Computed values

formula & case & functional & remark & result \\
\hline
amorphous Si3N4 with 4.3 NH2 and 4.3 NH per nm² & reaction [C6H5O]* + Hf(NMe2)4 → NMe2* + [C6H5O]Hf(NMe2)3 (Hf(NMe2)4 = tetrakis(dimethylamido)hafnium) at a full inhibitor layer of phenol (bound by phenol → C6H5O* + H*; 1.7 per nm²), less one molecule per cell,, 1.16 nm² cell, gas at 10 Pa & transition-state theory on ωB97M-V//r2SCAN+rVV10 & not checked against measurements; from a constrained structure, not a true saddle; its edge-sharing tetrahedra may be unusually reactive; one patch of a glass that a learned potential made; the slab has a lower form; with estimated vibrations & log10 of the rate constant of the reaction from the adsorbed state in s⁻¹ (250 °C) 1.3 \\
clean W(110) surface & reaction C8H10N* + H2O → PhNMe2 + OH* at a full inhibitor layer of N,N-dimethylaniline (bound by PhNMe2 → C8H10N* + ½ H2; 2.0 per nm²), surface cell area 1.48 nm² & r2SCAN+rVV10 & - & zero-point correction to the transition-state energy (relative to the separated reactants) 0.01 eV \\
bare TiN(100) & MoCl5 adsorbed on a full inhibitor layer of phenol (bound by phenol → C6H5O* + ½ H2; 5.6 per nm²), less one molecule per cell,, 1.78 nm² cell & transition-state theory on rev-vdW-DF2//r2SCAN+rVV10 & not checked against measurements; each molecule is taken to wait as the bound ion; its electronic state is in doubt; the adsorbed precursor has a lower state, perhaps behind a barrier; the adsorbed precursor is ionized, so this holds only at about one per cell; with estimated vibrations & Arrhenius activation energy of molecular desorption (400 °C) 1.50 eV; log10 of the rate constant of molecular desorption in s⁻¹ (250 °C) 2.4; log10 of the rate constant of molecular desorption in s⁻¹ (400 °C) 5.6; log10 of the rate constant of molecular desorption in s⁻¹ (550 °C) 7.6 \\
amorphous SiO2 with 4.1 OH per nm² & (ethylcyclopentadienyl)(pyrrolyl)ruthenium adsorbed on a full inhibitor layer of (dimethylamino)trimethylsilane (bound by SiMe3(NMe2) + H* → SiC3H9* + C2H7N; 2.8 per nm²), less one molecule per cell,, 1.45 nm² cell, gas at 10 Pa & transition-state theory on ωB97M-V//r2SCAN+rVV10 & not checked against measurements; one patch of a glass that a learned potential made; the slab has a lower form; with estimated vibrations & log10 of the equilibrium fractional coverage by the intact molecule, ignoring reactions (250 °C) -6.8 \\
clean Ru(10-10) surface & HfCl4 adsorbed on a full inhibitor layer of (dimethylamino)trimethylsilane (bound by SiMe3(NMe2) → SiC5H14N* + ½ H2; 2.2 per nm²), 10 Pa gas pressure, 0.92 nm² cell & transition-state theory on r2SCAN+rVV10 & not checked against measurements; it binds more strongly between the inhibitors; r2SCAN+rVV10's magnetism here may be an artefact; with estimated vibrations & log10 of the equilibrium fractional coverage by the intact molecule, ignoring reactions (250 °C) -5.3 \\
amorphous HfO2 with 6.7 OH per 100 Å² of surface & reaction O-H* + Hf(OiPr)4 → O-Hf(OiPr)3* + iPrOH (Hf(OiPr)4 = tetraisopropoxohafnium) at a full inhibitor layer of bis(dimethylamino)dimethylsilane (bound by SiMe2(NMe2)2 + H* → SiC4H12N* + C2H7N; 1.7 per nm²), less one molecule per cell,, surface cell area 1.19 nm² & r2SCAN+rVV10 & one patch of a glass that a learned potential made & Bader charge of the reacting H atom at the transition state 0.61 e; Bader charge of the reacting Hf atom at the transition state 2.66 e \\
bare Cu(100) & tetrakis(dimethylamido)hafnium adsorbed on a full inhibitor layer of butanethiol (bound by BuSH → C4H9S* + ½ H2; 5.9 per nm²), 1.01 nm² cell & transition-state theory on optB88-vdW//r2SCAN+rVV10 & not checked against measurements; with estimated vibrations & log10 of the rate constant of molecular desorption in s⁻¹ (150 °C) 9.3; log10 of the rate constant of molecular desorption in s⁻¹ (250 °C) 11.2; log10 of the rate constant of molecular desorption in s⁻¹ (350 °C) 12.4 \\
clean Mo(110) surface & triisobutylaluminium adsorbed on a full inhibitor layer of (dimethylamino)trimethylsilane (bound by SiMe3(NMe2) → SiC5H14N* + ½ H2; 2.0 per nm²), less one molecule per cell,, 10 Pa gas pressure, 1.54 nm² cell & transition-state theory on optB88-vdW//r2SCAN+rVV10 & not checked against measurements; with estimated vibrations & log10 of the equilibrium fractional coverage by the intact molecule, ignoring reactions (250 °C) 0.0 \\
OH-terminated a-MoO3 (4.1 OH/nm²) as a model for molybdenum native oxide & reaction Ru(EtCp)2 → C14H17Ru* + H* (by C-H scission; Ru(EtCp)2 = bis(ethylcyclopentadienyl)ruthenium) at a full inhibitor layer of 3-hexyne (bound by hexyne + H* → C6H11*; 2.7 per nm²), 10 Pa gas pressure, 1.46 nm² cell & transition-state theory on optB88-vdW//r2SCAN+rVV10 & not checked against measurements; a higher saddle may lie on the way; its electronic state is in doubt; no saddle was found; one patch of a glass that a learned potential made; the product can fall back, so it assumes a further step that takes 1 s; the products lie above the transition state; with estimated vibrations & log10 of the net rate per site in s⁻¹, ignoring competing reactions (150 °C) -12.1; log10 of the net rate per site in s⁻¹, ignoring competing reactions (250 °C) -12.4; log10 of the net rate per site in s⁻¹, ignoring competing reactions (350 °C) -12.7 \\
OH-terminated disordered RuO2 layer on Ru(0001) at 3.8 OH/nm², modelling native ruthenium oxide & reaction Ru(tmm)(CO)3 → Ru(tmm)(CO)2* + CO (Ru(tmm)(CO)3 = tricarbonyl(trimethylenemethane)ruthenium) at a full inhibitor layer of acetylacetone (enol) (bound by Hacac + OH* → C5H7O2* + H2O; 2.5 per nm²), 10 Pa gas pressure, 1.57 nm² cell & transition-state theory on r2SCAN+rVV10 & not checked against measurements; from a constrained structure, not a true saddle; its electronic state is in doubt; one patch of a glass that a learned potential made; the constraint may raise the top; the true top may be higher; with estimated vibrations & log10 of the net rate per site in s⁻¹, ignoring competing reactions (150 °C) -7.1; log10 of the net rate per site in s⁻¹, ignoring competing reactions (250 °C) -5.9; log10 of the net rate per site in s⁻¹, ignoring competing reactions (350 °C) -5.1 \\
bare TaN(100) (cubic, distorted) & reaction Hf(NMe2)4 → C8H23HfN4* + H* (by C-H scission, on the surface's metal atoms; Hf(NMe2)4 = tetrakis(dimethylamido)hafnium) at a full inhibitor layer of ethanol (bound by EtOH → C2H5O* + ½ H2; 7.8 per nm²), 10 Pa gas pressure, 1.54 nm² cell & transition-state theory on optB88-vdW//r2SCAN+rVV10 & not checked against measurements; from a constrained structure, not a true saddle; its electronic state is in doubt; the ideal slab's distortion is peculiar to this cell; with estimated vibrations & log10 of the rate constant of the reaction from the adsorbed state in s⁻¹ (250 °C) -41.6 \\
amorphous Al2O3 with 7.2 OH per nm² & reaction O-H* + SiMe2Cl2 → O-SiMe2Cl* + HCl (SiMe2Cl2 = dichlorodimethylsilane), 1.11 nm² cell, gas at 10 Pa & transition-state theory on HSE06-D3(BJ)//r2SCAN+rVV10 & r2SCAN+rVV10 missed its lab check on sticking probabilities; a lower path may exist; an adduct forms first, over the path's highest saddle; one patch of a glass that a learned potential made; the adsorbed product is no minimum; the slab has a lower form & log10 of the net rate per site in s⁻¹, ignoring competing reactions (150 °C) 1.7; log10 of the net rate per site in s⁻¹, ignoring competing reactions (250 °C) 1.2; log10 of the net rate per site in s⁻¹, ignoring competing reactions (350 °C) 0.8; log10 of the net rate per site in s⁻¹, ignoring competing reactions (450 °C) 0.6 \\
a-TiO2 slab with 4.1 OH per nm² following Mo(C6H6)2 → Mo(C6H6)(ads) + C6H6(g) & reaction Mo(C6H6)* + H2 → Mo(H2)* + C6H6 (with the co-reactant's H-H bond parted), surface cell area 1.46 nm² & r2SCAN+rVV10 & not checked against measurements; one patch of a glass that a learned potential made; the precursor's own reaction is doubtful & reaction energy (from the separated reactants to the separated products) 1.26 eV \\
OH/H-terminated Si0.5Ge0.5(100) (Si-OH and Ge-H on every dimer, alternating from side to side along the row) & reaction Ge-H* + Ru(EtCp)2 → Ge-Ru(EtCp)* + EtCpH (Ru(EtCp)2 = bis(ethylcyclopentadienyl)ruthenium) at a full inhibitor layer of (dimethylamino)trimethylsilane (bound by SiMe3(NMe2) + H* → SiC3H9* + C2H7N; 3.3 per nm²), less one molecule per cell,, surface cell area 1.22 nm² & rev-vdW-DF2//r2SCAN+rVV10 & not checked against measurements; one random arrangement of the alloy & reaction energy (from the separated reactants to the adsorbed products) 1.26 eV \\